DFT results

| formula | case | functional | remark | change in forward barrier height due to zero-point energy, for hydrogen [eV] | zero-point energy correction to the forward activation energy, with deuterium [eV] | zero-point shift of the backward barrier, protium [eV] | zero-point energy correction to the reverse barrier for deuterium [eV] | reaction-energy shift from zero-point motion for ¹H [eV] | ΔZPE of reaction for D [eV] |
|---|---|---|---|---|---|---|---|---|---|
| a Ge dangling bond (backed by three Ge) near the interface of GeO2 on Ge(001) | 0.9 Å into the Ge from interface 1, total charge 0, reaction: Ge• + H2 → Ge-H + H | r²SCAN | one path at one site in one model; the end is hardly a minimum; only H's modes are counted; not checked against measurements | -0.141 | -0.100 | -0.024 | -0.017 | -0.118 | -0.083 |
| a-Al2O3/a-InGa3Zn2O8 interface with a nearby oxygen vacancy | 5.1 Å into the amorphous Al2O3 from interface 2, total charge +2, reaction: H in the O vacancy + H on a nearby anion → the vacancy + H2 | r²SCAN | one path at one site in one model; the reactants have a lower arrangement; only H's modes are counted; not checked against measurements | -0.124 | -0.088 | -0.041 | -0.029 | -0.083 | -0.059 |
| a-HfO2/a-InGaZn4O7 interface with a nearby oxygen vacancy | 6.6 Å into the amorphous InGaZn4O7 from interface 2, total charge +1, reaction: H in the O vacancy → the vacancy + H on a nearby anion | r²SCAN | one path at one site in one model; an end point may not be fully relaxed; the path dips below its start; the products have a lower arrangement; only H's modes are counted; not checked against measurements | -0.057 | -0.040 | -0.187 | -0.133 | 0.131 | 0.092 |
| regular O atom near the interface of amorphous Al2O3 on ZnO(11-20) | 2.3 Å into the amorphous Al2O3 from interface 2, total charge +1, reaction: O-H → H on another O, sought towards the channel's middle | r²SCAN | one path at one site in one model; an end point may not be fully relaxed; only H's modes are counted, with one too many at the saddle; not checked against measurements | -0.006 | -0.004 | -0.020 | -0.014 | 0.014 | 0.010 |
| an O vacancy near the interface of amorphous HfO2 on amorphous In2O3 | 2.0 Å into the amorphous HfO2 from interface 1, total charge +2, reaction: H in the O vacancy + H on a nearby anion → the vacancy + H2 | r²SCAN | one path at one site in one model; the H2 is bound to the site; the end is hardly a minimum; only H's modes are counted, with one too many at the saddle; not checked against measurements | -0.093 | -0.066 | -0.032 | -0.023 | -0.061 | -0.043 |
| O vacancy near the interface of Hf0.5Zr0.5O2/SiO2 on Si(001) | 0.1 Å into the amorphous SiO2 from interface 2, the first interface of SiO2 with Hf0.5Zr0.5O2, total charge +2, reaction: H in the O vacancy + H on a nearby anion → the vacancy + H2 | r²SCAN | one path at one site in one model; only H's modes are counted, with one too many at the saddle; not checked against measurements | -0.080 | -0.057 | 0.036 | 0.025 | -0.116 | -0.082 |
| a regular Si-Si bond near the interface of SiO2 on Si(001) (model 3) | 1.6 Å into the Si from interface 1, total charge 0, reaction: Si-Si + H2 → Si-H + H-Si | r²SCAN | one path at one site in one model; the reactants have a lower arrangement; only H's modes are counted; not checked against measurements | -0.072 | -0.051 | -0.123 | -0.087 | 0.051 | 0.036 |
| an O vacancy near the interface of amorphous ZrO2 on amorphous Al2O3 | 5.2 Å into the amorphous Al2O3 from interface 1, total charge +1, reaction: H in the O vacancy → the vacancy + H on a nearby anion | r²SCAN | one path at one site in one model; only H's modes are counted; not checked against measurements | -0.059 | -0.042 | -0.158 | -0.112 | 0.099 | 0.070 |
| an O vacancy near the interface of monoclinic HfO2(001) on amorphous SiO2 | 1.5 Å into the monoclinic HfO2 from interface 1, total charge +2, reaction: H in the O vacancy + H on a nearby anion → the vacancy + H2 | r²SCAN | one path at one site in one model; only H's modes are counted; not checked against measurements | -0.083 | -0.059 | -0.007 | -0.005 | -0.077 | -0.054 |
| Ge dangling bond back-bonded to two Ge and one O near the SiO2/Ge(001) interface | 0.6 Å into the Ge from interface 1, total charge 0, reaction: Ge• + H2 → Ge-H + H | r²SCAN | one path at one site in one model; the released atom ends up bonded, not free; only H's modes are counted; not checked against measurements | -0.099 | -0.070 | -0.120 | -0.085 | 0.021 | 0.015 |
| missing O atom near the interface of amorphous SiO2 with amorphous InGaZnO4, atomistic model 2 | 6.4 Å into the amorphous InGaZnO4 from interface 2, total charge 0, reaction: the O vacancy + H2 → 2 H on its cations | r²SCAN | one path at one site in one model; only H's modes are counted; not checked against measurements | -0.116 | -0.082 | -0.115 | -0.081 | -0.001 | -0.001 |
| N DB with three Ga back bonds near the SiO2/GaN interfaces on the polar faces | 0.8 Å into the GaN from interface 2, the N face, (000-1), of GaN against SiO2, total charge +1, reaction: N-H + H on an anion → bare N + H2 | r²SCAN | one path at one site in one model; only H's modes are counted; not checked against measurements | -0.240 | -0.170 | -0.020 | -0.014 | -0.220 | -0.156 |
| O vacancy near the interface of SiO2 on the ±c polar faces of 4H-SiC | 5.2 Å into the amorphous SiO2 from interface 1, the Si face, (0001), of 4H-SiC against SiO2, total charge 0, reaction: Si-Si + H2O → Si-OH + H-Si | r²SCAN | one path at one site in one model; only H's modes are counted, with one too many at the saddle; not checked against measurements | -0.116 | -0.082 | -0.046 | -0.032 | -0.070 | -0.050 |
| a regular As-As bond near the interface of Al2O3 on As-terminated In0.5Ga0.5As(001) | 1.2 Å into the In0.5Ga0.5As from interface 2, the lower As-terminated (001) face of In0.5Ga0.5As against Al2O3, total charge +1, reaction: among the atoms of As-H-As, a step that breaks As-As and As-H and forms As-As and O-H | r²SCAN | one path at one site in one model; a more direct path may be much lower; more than one step, with one saddle converged; only H's modes are counted; not checked against measurements | -0.077 | -0.054 | -0.183 | -0.130 | 0.106 | 0.075 |
| dangling bond on a silicon atom with two Si and one O nearest neighbors, in the vicinity of the interface of the Si(001)/SiO2/HfO2 stack | 0.5 Å into the Si from interface 4, the lower (001) face of Si against SiO2, total charge 0, reaction: Si• + H2O → Si-OH + H | r²SCAN | one path at one site in one model; the released atom ends up bonded, not free; only H's modes are counted; not checked against measurements | -0.219 | -0.155 | -0.126 | -0.089 | -0.092 | -0.065 |
| Si dangling bond with three Si back-bonds near the SiO2/Si0.75Ge0.25(001) interface, the Si0.75Ge0.25 strained to Si | 0.8 Å into the Si0.75Ge0.25 from interface 2, total charge 0, reaction: Si• + HF → Si-F + H | r²SCAN | one path at one site in one model; the released atom ends up bonded, not free; the products have a lower arrangement; only H's modes are counted; not checked against measurements | -0.182 | -0.129 | -0.065 | -0.046 | -0.117 | -0.083 |